First-principles data

r2SCAN+rVV10 with HSE06 band edges run on Fm-3m Pt(111) on Pna21 BeSiN2(010), fit 3 (remark: this method failed a lab check: a barrier's change between two metals on one substrate) finished: n-type Schottky barrier height = 3.81 eV, p-type Schottky barrier height = 2.70 eV